First-principles data

[PET-OMAD-S (machine-learned potential)] In6GaSb2As5 (space group R3m): volume = 29.2 Å3/atom
[r2SCAN+D3(BJ)] tetragonal AlNbO4 (aluminium niobate) (space group #119), relaxed from I-4m2: hole effective mass (harmonic mean over directions) = 2.785 m_0